{"compound": "the gas-phase ligand exchange TiH3Cl + SiH4 → TiH4 + SiH3Cl", "method": "PBE0-D3(BJ)//ωB97X-D3(BJ)", "remark": "not checked against measurements; the saddle lies below the separated products", "activation enthalpy ΔH‡ at 298 K for the singlet pathway from isolated reactants [kJ/mol]": 78.2}
{"compound": "indium gallium zinc oxide", "space_group": "P2/m, monoclinic", "system": "complex formed by Al at the Zn position and Li at the Zn position, Ga and Zn ordered in rows, charge +1, spin 1/2, about C1 symmetry, nucleus: Al with 5 O at 1.80 to 2.09 Å, part of the defect, 4.14 Å from the atom with the most spin", "method": "r2SCAN on HSE06 geometries", "²⁷Al quadrupolar coupling constant [MHz]": 4.21, "spin density integrated over the atom's Voronoi cell [electrons]": 0.000}